{"compound": "ruthenium monosilicide", "space_group": "Pm-3m, no. 221", "system": "under [210] uniaxial tensile stress", "method": "DFT-r2SCAN", "length of the most stretched Ru–Ru bond at 0% tensile strain [Å]": 2.913, "length of the most stretched Ru–Ru bond at 1% tensile strain [Å]": 2.927, "length of the most stretched Ru–Ru bond at 2.5% tensile strain [Å]": 2.950, "length of the most stretched Ru–Ru bond at 5% tensile strain [Å]": 2.992}